DFT results

| crystal | symmetry | case | functional | remark | result |
|---|---|---|---|---|---|
| TiPtS2Se2 | P2/m, No. 10 | - | rev-vdW-DF2 | doubtful: the gap is so narrow that the bands may be inverted | hole mass (harmonic mean over directions) 0.396 m_e |
| Zr2CN | C2/c, No. 15 | - | SCAN | doubtful: it includes the strain energy of another functional's geometry | energy relative to the Pmmn order -1.189 meV/atom |
| matlockite-type BaFI | P4/nmm, No. 129 | +0.8% [100] uniaxial strain | PBE+D3 | - | mean electron effective mass 0.46 m_e |
| Cd4SSeTe2 | Cm, No. 8 | - | Stillinger-Weber (force field) | - | volume 29.9 Å³/atom |